Simulation summary

Within r2SCAN+U+rVV10, Cs2Y2Ti3O10 (P21/c) is found to have a bulk elastic modulus of 79 GPa.